We ran HSE06 hybrid DFT on Cs2F6RbRh in R-3 (remark: doubtful: it includes the strain energy of another functional's geometry) and found that its mixing enthalpy with respect to R-3 Cs3RhF6 and R-3 Rb3RhF6 is -20.23 meV/atom.